r²SCAN on HSE06 geometries gives a substitutional Ge impurity at the Al site adjacent to H at an interstitial site (Ge_Al–H_i) in alpha-aluminum(III) oxide (space group #167) (charge -1, spin 1/2, about C3 symmetry, nucleus: Al with 6 O at 1.80 to 1.99 Å, 3.83 Å from the atom with the most spin, mean of 3 alike) a ²⁷Al CQ of -4.53 MHz and a Voronoi spin population of the atom of 0.002 electrons.

r²SCAN on HSE06 geometries predicts that a substitutional O impurity at the N site adjacent to a vacant Al site (O_N–Va_Al) in wurtzite aluminium nitride (space group #186) (charge 0, spin 1, about Cs symmetry, nucleus: Al with 4 N at 1.83 to 1.92 Å, 4.54 Å from the atom with the most spin) has a ²⁷Al CQ of -5.71 MHz and a Voronoi spin population of the atom of 0.002 electrons.